formula & symmetry & system & functional & remark & result \\
\hline
WO$_{2}$ & Fm$\bar{3}$m & external pressure of 6 GPa & r2SCAN & - & electronic density of states near the Fermi level (within about 0.2 eV) 1.489 states/eV per atom; mean magnitude of the group velocity on the Fermi surface 2.012 10⁵ m/s \\
CoNi$_{3}$Ge$_{2}$Si$_{2}$ & Pm & - & WC & - & electronic density of states near the Fermi level (within about 0.2 eV) 0.310 states/eV per atom \\
WMo3 & P2/m & -0.75% biaxial strain in the (001) plane & PBEsol & - & electronic density of states near the Fermi level (within about 0.2 eV) 0.581 states/eV per atom; elastic strain energy 2.802 meV per atom; mean in-plane stress σ$_{∥}$ (positive = tensile) -3.730 GPa \\
BiTe & P6$_{3}$/mmc & from an initial WZ structure & LDA & doubtful & electronic density of states near the Fermi level (within about 0.2 eV) 0.822 states/eV per atom \\
B1-MoN & Fm-3m & - & PBEsol & - & electronic density of states near the Fermi level (within about 0.2 eV) 0.802 states/eV per atom; mean magnitude of the group velocity on the Fermi surface 6.406 10⁵ m/s \\
Nb$_{2}$WMo & P2/m & -3.6% isotropic strain within the (100) plane & r2SCAN & - & electronic density of states near the Fermi level (within about 0.2 eV) 0.603 states/eV per atom; mean magnitude of the group velocity on the Fermi surface 6.717 10⁵ m/s; elastic strain energy 35.53 meV per atom; mean in-plane stress σ$_{∥}$ (positive = tensile) -10.17 GPa \\
MoAsBr & P-6m2 & - & PBEsol & - & electronic density of states near the Fermi level (within about 0.2 eV) 0.944 states/eV per atom \\
InNb2AsS4 & P-3m1 & - & PBE & doubtful & electronic density of states near the Fermi level (within about 0.2 eV) 0.382 states/eV per atom \\
TiSi & Cmmm & -1.6% biaxial strain in the (010) plane & r2SCAN & - & electronic density of states near the Fermi level (within about 0.2 eV) 0.545 states/eV per atom; elastic strain energy 5.529 meV per atom; mean in-plane stress σ$_{∥}$ (positive = tensile) -3.374 GPa \\
W$_{2}$O$_{3}$S$_{3}$ & Cmm2 & external pressure of 4 GPa & RPBE & doubtful & electronic density of states near the Fermi level (within about 0.2 eV) 0.119 states/eV per atom \\
VSe$_{2}$ & P$\bar{3}$m1 & - & PBE+D2 & not the ground state & electronic density of states near the Fermi level (within about 0.2 eV) 0.639 states/eV per atom; mean magnitude of the group velocity on the Fermi surface 3.374 10⁵ m/s; spin polarisation in the vicinity of the Fermi level -0.33 %; largest local magnetic moment (spin contribution) 0.461 Bohr magnetons \\
EuMg$_{2}$Sb$_{2}$ & P$\bar{3}$m1 & external pressure of 6 GPa & PBE & doubtful & electronic density of states near the Fermi level (within about 0.2 eV) 0.369 states/eV per atom; spin polarisation in the vicinity of the Fermi level 89.04 % \\
KLaRu$_{2}$O$_{6}$ & I$\bar{4}$2m & -0.75% isotropic strain within the (001) plane & LAK & - & electronic density of states near the Fermi level (within about 0.2 eV) 0.271 states/eV per atom; spin polarisation in the vicinity of the Fermi level -87.84 %; largest local magnetic moment (spin contribution) 1.429 Bohr magnetons \\
SbIn & Pm$\bar{3}$m & in the unit cell of RhIn & r2SCAN & - & electronic density of states near the Fermi level (within about 0.2 eV) 0.378 states/eV per atom; mean magnitude of the group velocity on the Fermi surface 17.08 10⁵ m/s \\
ScTi2V & Pmm2 & on the lattice of ScHf2V & PBEsol & - & electronic density of states near the Fermi level (within about 0.2 eV) 1.423 states/eV per atom; mean magnitude of the group velocity on the Fermi surface 1.692 10⁵ m/s; spin polarisation in the vicinity of the Fermi level 13.38 %; largest local magnetic moment (spin contribution) 1.492 Bohr magnetons \\
MoWCrN$_{3}$ & P3m1 & - & LDA & - & electronic density of states near the Fermi level (within about 0.2 eV) 0.693 states/eV per atom \\
Hf$_{2}$SeTe$_{3}$ & P3m1 & in the unit cell of Mo$_{2}$SeTe$_{3}$ & r2SCAN+rVV10 & - & electronic density of states near the Fermi level (within about 0.2 eV) 0.687 states/eV per atom \\
CaMnFeP$_{2}$ & I$\bar{4}$m2 & +2% isotropic strain within the (001) plane & r2SCAN & - & electronic density of states near the Fermi level (within about 0.2 eV) 0.761 states/eV per atom \\
Ru4Pt & P-3m1 & -3% biaxial strain in the (0001) plane, other dimensions held & LAK & - & electronic density of states near the Fermi level (within about 0.2 eV) 0.798 states/eV per atom \\
AuPd$_{4}$In$_{3}$ & P$\bar{6}$m2 & in the unit cell of AuAg$_{4}$In$_{3}$ & PBE+SOC & doubtful & electronic density of states near the Fermi level (within about 0.2 eV) 0.691 states/eV per atom \\
PbGe & F$\bar{4}$3m & - & LDA (VWN)+SOC & - & electronic density of states near the Fermi level (within about 0.2 eV) 0.176 states/eV per atom; mean magnitude of the group velocity on the Fermi surface 8.027 10⁵ m/s \\
BaAl$_{4}$ & I4/mmm & under uniaxial strain of -0.75% in the [001] direction & PBEsol & - & electronic density of states near the Fermi level (within about 0.2 eV) 0.282 states/eV per atom; elastic strain energy 0.398 meV per atom; applied uniaxial stress (σ > 0 for tension) -0.700 GPa \\
Pr$_{3}$ZnC & Pm$\bar{3}$m & - & PBE & - & electronic density of states near the Fermi level (within about 0.2 eV) 4.118 states/eV per atom; spin polarisation in the vicinity of the Fermi level 75.01 %; largest local magnetic moment (spin contribution) 1.941 Bohr magnetons \\
HfTiMo$_{2}$ & P2/m & external pressure of 3 GPa & PBEsol & - & electronic density of states near the Fermi level (within about 0.2 eV) 1.076 states/eV per atom \\